BaGeTeO6 [P-6c2], Al on Ge's site, in the growth that favours it most; r2SCAN with HSE06 band edges (remark: further charges may be stable); defect formation energy of the +1 charge state for E_F at the valence band edge: 1.43 eV; defect formation energy of the 0 charge state for E_F at the valence band edge: 1.08 eV; defect formation energy of the -1 charge state for E_F at the valence band edge: 2.90 eV